Formula; System; Theory; Remark; Impurity segregation energy at the preferred site with respect to an interstitial position in bulk Mo (negative = exothermic) [eV]
H impurity at the coincidence-matched Mo(110)/bilayer-graphene heterointerface; one solute atom per 1.12 nm², matched at 16:22 surface cells, rotated by 6.2°, graphene strained by -0.1% and -2.6%; rev-vdW-DF2; "not checked against measurements; an idealized interface, with no sites tried inside the graphene"; -1.00